Simulation summary

PBEsol predicts that antipolar orthorhombic (Pbca) Hf0.5Zr0.5O2 with Al on 12.5% of the cation sites and compensating vacancies on 3.12% of the O sites (clamped to the polar phase's (111) plane at +2% biaxial strain, in its own lowest orientation, one quasi-random Hf14Zr14Al4O62 cell) (remark: not checked against measurements) has an energy difference ΔE w.r.t. the monoclinic (m) film of 42.0 meV per formula unit.
binary-encounter-Bethe (BEB) theory on G0W0 levels//ωB97X-D3(BJ) gives gaseous Hnacnac (name: N,N'-dimethyl-2,4-pentanediimine (enamine)) (remark: not checked against measurements) an electron-impact ionisation rate coefficient for Maxwellian electrons at kT = 2 eV of 1.1e-15 m³/s, an electron-impact ionisation rate coefficient for Maxwellian electrons at kT = 3 eV of 6.7e-15 m³/s, an electron-impact ionisation rate coefficient for Maxwellian electrons at kT = 5 eV of 3.7e-14 m³/s and an electron-impact ionisation rate coefficient for Maxwellian electrons at kT = 10 eV of 1.8e-13 m³/s.
r2SCAN+rVV10 predicts that polar orthorhombic (Pca21) ZrO2 with Zn on 3.12% of the cation sites and compensating vacancies on 1.56% of the O sites (clamped to the polar phase's (001) plane at 0% biaxial strain, in its own lowest orientation, one quasi-random Zr31ZnO63 cell) (remark: not checked against measurements) has a shortest axis of the pseudocubic unit cell of 5.058 Å, an intermediate-length cell edge in the pseudocubic setting of 5.095 Å and a longest cell edge in the pseudocubic setting of 5.264 Å.
r2SCAN+rVV10 gives an m-Hf0.5Zr0.5O2 (001) slab in vacuum (P21/c, 6 cation layers) (alternate Hf and Zr planes, 2×1 cell, no passivation, 1 Zn for Hf and 1 V_O per 53 Å² of cell area, dopants just beneath the outermost cation layer of the face with the lower vacuum level before doping) (remark: not checked against measurements; the k-mesh can miss a band edge) an IE at the face with the higher vacuum level in the undoped film of 8.12 eV, an IP (face with the lower vacuum level prior to doping) of 8.16 eV, an EA of the face with the higher vacuum level before doping of 3.72 eV, an EA on the side with the lower vacuum level before dopant incorporation of 3.76 eV and a computed E_gap (counting any surface states) of 4.40 eV.
harmonic transition-state theory on rev-vdW-DF2 gives the surface reaction SiHCl3_ad → SiCl3_ad + H_ad on Si-terminated Mo3Si(110) in the presence of 8.9 coadsorbed C per nm² (supercell area of 1.35 nm²) (remark: this method missed its lab check on clean surfaces' barriers; the surface itself rearranges; may include a further rebuilding of the surface) a 200 °C forward rate constant, log10(k/s⁻¹) of 6.5, a 300 °C forward rate constant, log10(k/s⁻¹) of 7.5 and a 400 °C forward rate constant, log10(k/s⁻¹) of 8.2.
HSE06 on r2SCAN geometries predicts that an O atom (bonded to 3 Ga; to 2 Ga and 1 Zn without the defect; 2.11 Å from the defect) at an O vacancy (charge +2; the missing O was bonded to 3 Ga; nearest metals Ga at 1.9 Å, Ga at 1.9 Å, Ga at 2.1 Å, Ga at 3.2 Å and Zn at 3.5 Å) in amorphous Ga-Zn mixed oxide with a molar Ga-to-Zn ratio of 2:1 (remark: such values missed their lab check; a learned potential made the glass; includes a lasting rearrangement of the glass) has a ¹⁷O QCC (C_Q) of 4.64 MHz.
PBEsol predicts that diffusion of the pair of substitutional Al and a vacancy on Ta sites along the (10-11) twin boundary in WC-type TaN (remark: not checked against measurements; not relaxed in its magnetic state) has an energy of the defect at the boundary minus that of the same defect in bulk TaN of -1.74 eV.
RPBE//r2SCAN+rVV10 predicts that the etch step (*Si)CH3 + *Si-H → *Si-*Si + CH4(g) (CH4 leaving, with a neighbour's H; once the site has reacted with 2 H2) on 4H-SiC(000-1), with one H on each top C atom (0.98 nm² cell) (remark: r2SCAN+rVV10 missed its lab check on barriers; may include the relief of strain in an etched pit; on the hexagonally stacked one of this polytype's two terraces; other bonds change too) has an energy barrier for the back reaction from the adsorbed product complex of 2.67 eV.
HSE06 on r2SCAN geometries predicts that an O atom (bonded to 1 In and 2 Ga; 3.42 Å from the defect) at an O vacancy with one H 3.0 Å away (charge -1; as H on metal; the missing O was bonded to 3 Ga; the metals nearest to the vacant site are Ga at 1.4 Å, Ga at 1.7 Å, Ga at 2.2 Å, Ga at 3.5 Å and Ga at 3.5 Å) in amorphous In-Ga oxide (In:Ga = 1:5) (remark: such values missed their lab check; a learned potential made the glass; metals trap two of the electrons, and in HSE06 such forms are almost never as stable as charge +1; includes a lasting rearrangement of the glass) has a ¹⁷O QCC (C_Q) of 4.66 MHz.
r2SCAN predicts that an unsupported nanowire of diameter 2.44 nm with its axis along [100], made of IrAl in Pm-3m (104 atoms per unit cell, composition Al52Ir52, T = 300 K, transport along the wire axis) (remark: not checked against measurements) has a conductance in the ballistic limit of 30.3 G₀, a Sharvin conductance per unit area of 0.504 ×10¹⁵ S/m², a ballistic conductance per unit area normalised by its bulk value of 1.56 and a ratio of electrical conductivity to that of the bulk for a common constant relaxation time of 1.24.
HSE06 predicts that the complex formed by carbon replacing boron and carbon replacing boron in zinc-blende BN (charge -1, spin 1/2, about C1 symmetry, nucleus: B with 4 N at 1.53 to 1.56 Å, 2.5 Å from the atom with the most spin) (remark: this charge is never the stable one) has a Voronoi atomic spin population ρ of 0.013 electrons, a s contribution to the site's PAW-sphere spin magnetisation of 0.003 electrons and a PAW-sphere p spin population of the atom of 0.008 electrons.
r2SCAN+rVV10 gives platinum replacing magnesium in ordered Mg0.5Zn0.5Se in P-4m2 (ordered phase of the alloy) a net atomic charge of Pt from Bader analysis, defect charge state 0 of 0.08 e, a net atomic charge of Pt from Bader analysis, defect charge state -1 of -0.23 e and a net atomic charge of Pt from Bader analysis, defect charge state -2 of -0.64 e.
r2SCAN predicts that chlorine diffusing interstitially in Ni2Si in Pnma (remark: not checked against measurements; the small cell strains the interstitial, raising its energy; the small cell strains the saddle, raising its energy; an unconverged hop may be higher) has a diffusion barrier along [010] without ZPE correction of 0.60 eV and an energy barrier to diffusion along [010] with zero-point correction of 0.60 eV.
HSE06 on r2SCAN geometries predicts that the P recoil in GaP in F-43m (primary knock-on atom with 4 bonds to Ga, given 39.1 eV of kinetic energy along [0.32 -0.48 1], 26° from head-on with a bonded neighbor, aimed 1.0 Å wide of the Ga atom 2.1 Å ahead, one 144-atom simulation at 0 K) (remark: not checked against measurements; may be off, as a trajectory didn't conserve energy well) has a maximum potential energy along the trajectory relative to the perfect crystal of 28.67 eV.
PBE0-D3(BJ) on r2SCAN+rVV10 geometries gives the reaction Ga-O + H2S → Ga-SH + H-O of one molecule with one Ga-O bond in glassy Ga2O3 (one representative site, d(Ga–O) = 1.85 Å, ∠Ga–O–Ga = 126°, attacked Ga bound to 5 O, leaving O to 2 Ga) (remark: not checked against measurements; a learned potential made the glass; other bonds change too; the search is unsure in glasses with a metal) a ΔE(free molecule + empty glass → pre-reaction complex) of 1.39 eV.
RPBE//rev-vdW-DF2 predicts that CH3CH(CH3)OH on the hfac-covered Rh(111) surface (1.3 hfac nm⁻²) (1.57 nm² cell, hfac: hexafluoroacetylacetonate) (remark: the same calculation in rev-vdW-DF2 missed its lab check on clean surfaces; the clean surface's cell may differ in width) has a ΔE_ads relative to the clean surface (positive = weaker adsorption) of -0.22 eV.
r2SCAN+rVV10 predicts that a substrate-free HfO2 film 6 cation layers thick, cut parallel to the (010) plane of the antipolar Pbca crystal (orientation given for a 10.0 × 5.2 × 5.0 Å bulk cell, each surface with 2 NH in place of 2 O per 50 Å²) (remark: the same calculation in HSE06 missed its lab check; sensitive to the arrangement of H; the k-mesh can miss a band edge) has an average bulk-referenced IP of the two surfaces of 7.95 eV.
rev-vdW-DF2 predicts that the band of the bend of CH bonded to two C and Pt (mixed with the C-C stretch of CH bonded to two C and Pt; the highest in wavenumber of 4 such; one mode per cell) at the reacting site after the step Pt(MeCp)Me3 → C9H15Pt* + H* (Pt(MeCp)Me3 dissociates at a C-H bond of the ring's methyl) on pristine Ir(111) (1.0 nm² surface cell) (remark: such values missed their lab check in r2SCAN+rVV10; the product may have lower forms) has a harmonic frequency of 1318 cm-1.
harmonic transition-state theory on rev-vdW-DF2 predicts that the reaction COOH* → CO2* + H* on Si/Ti-terminated C54-TiSi2(131) (axes a < b < c) (remark: this method missed its lab check on barriers) has a 200 °C forward rate constant, log10(k/s⁻¹) of 10.0, a 300 °C forward rate constant, log10(k/s⁻¹) of 10.5, a 400 °C forward rate constant, log10(k/s⁻¹) of 10.9 and a log10 of the reverse rate constant in s⁻¹ at 300 °C, per site at unit coverages of 4.6.
PBEsol ΔSCF on r2SCAN+rVV10 geometries predicts that a C atom (in C11H20O2; bonded to 4 C; one of 2 alike) of reacted 2,2,6,6-tetramethyl-3,5-heptanedione (enol) (turned into C12H23O2 (with CH3 from the slab, on Si)) on amorphous SiO2 surface with OSiMe3 and OH densities of 2.1 and 2.1 nm⁻², respectively (coverage = 0.69/nm2) (remark: not checked against measurements; one small patch, and a learned potential made the glass; the surface is metastable, as it has a lower form; other products may be lower) has a core-level C 1s binding-energy shift (relative to C bonded to 4 C in gaseous Hthd, a mean over 2 such atoms) of -1.34 eV.
r2SCAN+rVV10 gives the reaction MeOH → OMe* + H* (dissociative adsorption) on clean Ge(100)-p(2×2) with buckled dimers (1.28 nm² supercell) a TS distance between the H and Ge atoms that become bonded of 1.75 Å, a TS distance between the O and Ge atoms that become bonded of 1.94 Å, a transition-state interatomic distance of the H–O bond broken in the reaction of 1.45 Å and a lower bound on ν‡ (imaginary mode, absolute value) of 1112 cm-1.
r2SCAN+rVV10//rev-vdW-DF2 predicts that the reaction AlH3(N(CH3)3)* → AlH2(N(CH3)3)* + H* on Al-terminated Al3Ta(110) precovered with 5.7 I per nm² (supercell area of 1.4 nm²) (remark: the same calculation in rev-vdW-DF2 missed its lab check on clean surfaces' barriers; the layer rearranges into a higher form than its reference, and a lower one may exist; any barrier to entering the layer is left out) has an energy of the activated complex relative to the reactant in the gas phase of -1.37 eV.
binary-encounter-Bethe (BEB) theory on G0W0 levels//ωB97X-D3(BJ) gives gaseous TiCl3 (name: titanium trichloride) (remark: not checked against measurements) an electron-impact ionisation rate coefficient for Maxwellian electrons at kT = 2 eV of 2.3e-16 m³/s, an electron-impact ionisation rate coefficient for Maxwellian electrons at kT = 3 eV of 2.3e-15 m³/s, an electron-impact ionisation rate coefficient for Maxwellian electrons at kT = 5 eV of 1.7e-14 m³/s and an electron-impact ionisation rate coefficient for Maxwellian electrons at kT = 10 eV of 9.5e-14 m³/s.
r2SCAN+rVV10//rev-vdW-DF2 predicts that the dissociation of adsorbed MoOCl3 into adsorbed MoCl3 and O on NH-precovered Mo(110) (10.7 NH per nm²) (supercell area of 1.12 nm²) (remark: the same calculation in rev-vdW-DF2 missed its lab check on clean surfaces' barriers; the layer rearranges into a higher form than its reference, and a lower one may exist; further bonds break past the saddle) has an energy of the activated complex relative to the reactant in the gas phase of -2.05 eV and a transition-state energy relative to that on the clean surface, both referenced to the gas phase of 3.15 eV.